Al2Cu (I4/mcm), Cl interstitial, most stable position, Cl coordination: 4 Al
functional: r²SCAN
minimum Cl-Al distance: 2.35 angstrom
Cl offset from the nearest ideal Al position: 1.81 angstrom

Al3Sc (Pm-3m), one Cl atom captured by the Sc monovacancy, Cl at a site neighboring 12 Al
functional: r²SCAN
minimum Cl-Al distance: 2.85 angstrom
off-centre distance of chlorine from the closest ideal scandium site (vacated): 0.00 angstrom

Al2Pt (Fm-3m), one Cl atom captured by the Pt monovacancy, Cl at a site neighboring 8 Al
functional: r²SCAN
minimum Cl-Al distance: 2.87 angstrom
off-centre distance of chlorine from the closest ideal platinum site (vacated): 0.00 angstrom

ScAl (Pm-3m), Cl migration by the interstitial mechanism, at the highest saddle for diffusion in three dimensions, Cl next to 1 Al and 2 Sc, host Al displaced off the lattice sites
functional: r²SCAN
minimum Cl-Al distance: 2.19 angstrom
minimum Cl-Sc distance: 2.42 angstrom
off-centre distance of chlorine from the closest ideal aluminum site (vacated): 1.11 angstrom
jump length λ of the chlorine atom: 2.38 angstrom